Simulation summary

crystal; functional; remark; result
calcium(111) deposited on VSi-terminated trivanadium silicide (001); r2SCAN+rVV10; -; "work of separation 2.47 J/m²; spacing 2.46 Å"
orthorhombic magnesium germanium nitride (010)/trigonal strontium metaantimonate (10-12) interface; r2SCAN+rVV10; -; "work of separation 1.79 J/m²; shortest distance across 1.85 Å; interface dipole 0.18 eV"
cubic lanthanum aluminate (110)/rhombohedral manganese titanate (10-14) interface; r2SCAN+rVV10; -; "work of separation 1.91 J/m²; shortest distance across 1.92 Å; interface dipole -0.35 eV"
gold(001) deposited on Sr-terminated strontium zirconate (101); r2SCAN+rVV10; this method failed a lab check: a work of adhesion's change between two substrates; "work of separation 0.91 J/m²; work of adhesion (at most twice the metal's surface energy) 0.91 J/m²; contact angle 110 degrees"
monoclinic Bi₂In₄S₉(001)/tetragonal HgCdTe₂(100) [zincblende (110)] interface; r2SCAN+rVV10; -; "work of separation 0.34 J/m²; shortest distance across 2.64 Å; interface dipole 0.00 eV"
rhombohedral sodium lutetium sulfide (0001)/hexagonal molybdenum diselenide (0001) interface; r2SCAN+rVV10; -; "work of separation 0.29 J/m²; shortest distance across 2.83 Å; interface dipole -1.23 eV"
Pmmn CuTe(001) on I41/amd Mo2N(100); r2SCAN+rVV10; -; "work of separation 1.37 J/m²; shortest distance across 2.69 Å; contact potential 0.67 eV"
rhombohedral barium titanate (11-20)/tetragonal bismuth oxyselenide (103) interface; r2SCAN+rVV10; -; "work of separation 1.18 J/m²; shortest distance across 1.85 Å; interface dipole -0.14 eV"
4H silicon carbide (10-10)/cubic xenon(100) interface; r2SCAN+rVV10; -; "work of separation 0.17 J/m²; shortest distance across 3.77 Å; interface dipole 0.28 eV"
Im-3m Ta(111) on P6/mmm CoSn(0001); r2SCAN+rVV10; -; "work of separation 4.60 J/m²; shortest distance across 2.27 Å; contact potential -0.93 eV"
P63/mmc Ti2AlN(0001) on R-3m Bi(0001); r2SCAN+rVV10; -; "work of separation 1.72 J/m²; shortest distance across 2.73 Å; contact potential 0.75 eV"
rock-salt indium monotelluride (100)/tetragonal barium molybdate (001) interface; r2SCAN+rVV10; this method failed a lab check: work of separation; work of separation 0.33 J/m²
X₁-La₂SiO₅(100)/orthorhombic Ca₃VN₃(100) interface; r2SCAN+rVV10; -; "work of separation 1.02 J/m²; shortest distance across 2.28 Å; interface dipole -0.50 eV"
trigonal CaIr₂P₂(10-10)/cubic cadmium telluride (110) interface; r2SCAN+rVV10; -; "work of separation 1.03 J/m²; shortest distance across 2.63 Å; interface dipole -0.76 eV"
cubic cadmium telluride (110)/chalcopyrite silver indium telluride (110) interface; r2SCAN+rVV10; -; "work of separation 0.74 J/m²; shortest distance across 2.76 Å; interface dipole -0.09 eV"
F-43m ZnS(110) on C2/c Y2MoO6(100); r2SCAN+rVV10; -; "work of separation 0.52 J/m²; shortest distance across 2.02 Å; interface dipole 0.84 eV"
Pbcn Rh2S3(010) on P6322 SrTa4O11(10-12); r2SCAN+rVV10; -; "work of separation 0.90 J/m²; shortest distance across 2.11 Å; interface dipole 0.21 eV"
cubic iron rhodium (100)/cubic silicon(100) interface; r2SCAN+rVV10; this method failed a lab check: work of separation; work of separation 3.79 J/m²
Pm-3m PrHg(100) on Pm-3m YZn(110); r2SCAN+rVV10; -; "work of separation 2.01 J/m²; shortest distance across 2.65 Å; contact potential 0.44 eV"
P63/mmc Ti2InN(10-11) on Ccce AuSn4(010); r2SCAN+rVV10; -; "work of separation 1.60 J/m²; shortest distance across 2.69 Å; contact potential -0.47 eV"
orthorhombic platinum monogermanide (001)/cubic magnesium stannide (110) interface; r2SCAN+rVV10; this method failed a lab check: work of separation; work of separation 1.58 J/m²
Pm-3m SrHg(110) on Fd-3m HfMo2(110); r2SCAN+rVV10; -; "work of separation 2.51 J/m²; shortest distance across 2.86 Å; contact potential -1.13 eV"
tetragonal tungsten disilicide (101)/α-B₆O(10-11) interface; r2SCAN+rVV10; this method failed a lab check: work of separation; work of separation 3.15 J/m²
P-6m2 MoC(10-10) on F-43m InP(110); r2SCAN+rVV10; this method failed a lab check: work of separation; work of separation 1.82 J/m²